α-cristobalite SiO2(101) with a single-silanol surface concentration of 4.9 × 10¹⁴ cm⁻², reaction O-AlMe2* + AcOH → O-AlMe(OAc)* + CH4 (co-reactant's ligand exchange; following O-H* + AlMe3 → O-AlMe2* + CH4; the grafted Al is bonded to one O and one OH of the surface), lateral cell size 1.63 nm²
functional: rev-vdW-DF2//r2SCAN+rVV10
remark: r2SCAN+rVV10 missed its lab check on barriers
barrier height ΔE‡ referenced to the adsorbed reactant state: 0.33 eV
saddle-point energy relative to the reactant asymptote: -0.59 eV
reverse barrier from the adsorbed products: 1.51 eV

β-Si3N4(0001) with 6.0 NH2 and 6.0 NH per nm², reaction N-H* + N-Ti(NMe2)3* → (N)2Ti(NMe2)2* + HNMe2 (later ligand exchange; following N-H* + Ti(NMe2)4 → N-Ti(NMe2)3* + HNMe2; the grafted Ti is bonded to one NH of the surface), 1.50 nm² cell
functional: RPBE//r2SCAN+rVV10
remark: r2SCAN+rVV10 missed its lab check on barriers; may be largely strain
barrier height ΔE‡: 1.53 eV
reverse barrier from the adsorbed products: 1.47 eV

mono-F-terminated Si(100)-(2×1) (one F bonded to each dimer atom), etch step F(g) → F (on its neighbour Si), with the surface's Si-Si parted (the first reaction of F• near the C-Si back bond of (*Si)2CF2; once the site has reacted with 1 F2; C in place of the reacting Si atom), A = 1.18 nm² per surface cell
functional: r2SCAN+rVV10
remark: this method missed its lab check on barriers; a barrierless path may exist; a lower path may exist; another bond may react more easily; its electronic state is in doubt; semilocal DFT tends to lower or remove radicals' barriers; the etchant has already bound at the start; the path was followed in a higher electronic state; the saddle may be that of another motion
activation energy from the initial state: 0.58 eV
saddle-point energy relative to the separated reactants: -2.74 eV

mono-H-terminated Ge(111), one H per top-layer Ge, etch step I(g) → I (on its neighbour Ge), with the surface's Ge-Ge parted (the first reaction of I• near the Ge-Ge back bond of (*Ge)GeI3; once the site has reacted with 2 HI), A = 1.25 nm² per surface cell
functional: HSE06-D3(BJ)//r2SCAN+rVV10
remark: this method missed its lab check on barriers; a barrierless path may exist; another bond may react more easily; its electronic state is in doubt; semilocal DFT tends to lower or remove radicals' barriers
intrinsic barrier from the adsorbed state: 0.26 eV
energy barrier for the back reaction: 0.55 eV

AlN(0001) with three F for every four top Al atoms, ligand transfer F* + Hacac → acac* + HF, which hands acac to a top Al atom (originally bonded to 3 N and 3 F), A = 1.33 nm² per surface cell
functional: ωB97M-V//r2SCAN+rVV10
remark: r2SCAN+rVV10 missed its lab check on barriers; a bond has opened before the start, over an unknown barrier; the barrier may be largely the molecule's release from another site; the polar slab has an unscreened field
intrinsic barrier from the adsorbed state: 0.51 eV
saddle-point energy relative to the separated reactants: -3.23 eV
reverse barrier from the adsorbed products: 0.37 eV